As substituting for Si at the Σ13 (510)[001] symmetric tilt grain boundary in diamond-cubic Si, charge +1, one solute atom per 1.51 nm² / HSE06 hybrid DFT (remark: not checked against measurements; no finite-size charge correction) / segregation energy from a substitutional site in bulk Si (negative if bound) (most stable site): -0.18 eV